{"formula": "zinc-blende ZnS", "case": "vacancy–sodium defect pair (VZn–NaZn), net charge -1 e", "xc": "r²SCAN", "S Bader charge (one atom, 2.2 Å from the defect center) [e]": -0.55, "mean Bader charge per atom for 4 S atoms lying 2.9 Å from the defect center [e]": -0.97, "mean Bader charge per atom for 2 Zn atoms lying 3.3 Å from the defect center [e]": 0.90, "S Bader charge (one atom, 3.6 Å from the defect center) [e]": -0.47, "S Bader charge (one atom, 3.8 Å from the defect center) [e]": -0.96, "S Bader charge (one atom, 3.9 Å from the defect center) [e]": -0.92}